First-principles data

When the electron-attachment-induced fragmentation of vapor-phase SbHCl2 into SbCl2⁻ and neutral H is calculated with r²SCAN-D4//ωB97X-D3(BJ) (remark: not checked against measurements; a ground state's spin is unsure), the thermochemical threshold Eth(0 K) is 0.78 eV.
We ran r²SCAN-D4//ωB97X-D3(BJ) on the gas-phase dissociative electron attachment e⁻ + TaO(OMe)2 → TaO(OMe)⁻ + OCH3 (remark: not checked against measurements) and found that its thermochemical threshold Eth(0 K) is 3.95 eV.